Compound & Symmetry & System & Theory & Remark & Result \\
\hline
formation of Al(N(CH3)2)* and acac* from Al(N(CH3)2)(acac)* on the Al/Sc-terminated (111) facet of Al3Sc & - & acac: acetylacetonate & harmonic transition-state theory on rev-vdW-DF2 & this method missed its lab check on barriers; DFT didn't follow the whole path & log10(k1/s⁻¹), forward step, T = 200 °C 3.7; log10(k1/s⁻¹), forward step, T = 300 °C 5.3; log10(k1/s⁻¹), forward step, T = 400 °C 6.5; log₁₀(k_−1/s⁻¹), reverse step, per site with θ = 1 for each reacting adsorbate, T = 300 °C 7.4 \\
amorphous InGaZnO4 of low density (5.53 g/cm³) & - & O atom (bonded to 1 In and 2 Ga; 2.21 Å from the defect) at interstitial H (charge +1; as a hydroxyl; nearest metals Ga at 2.3 Å, Zn at 2.6 Å, Zn at 2.7 Å, Ga at 2.9 Å and In at 3.1 Å) & r2SCAN & not checked against measurements; a learned potential made the glass; without the cell's charged background, about 0.2 eV higher per unit of positive charge; with the core hole its sign may differ & O 1s binding energy shift without final-state effects, relative to the O average in the defect-free film 0.41 eV; change in the atom's initial-state O 1s binding energy on introducing the defect 0.20 eV \\
zinc-blende InP & - & B in an interstitial position & HSE06 & - & nearest-neighbour distance dNN of B (neighbour: P), charge +3 1.94 Å; nearest-neighbour distance dNN of B (neighbour: P), charge +1 1.73 Å; nearest-neighbour distance dNN of B (neighbour: P), charge 0 1.78 Å \\
2H-S2W & P63/mmc & tungsten–sulfur divacancy, 2H polytype, at the measured lattice, charge 0, atom: S with 3 W at 2.35 to 2.43 Å, 3.1 Å from the defect & r2SCAN & - & ground-state q_Bader(S) -0.67 e; change in S Bader charge relative to the perfect crystal 0.01 e \\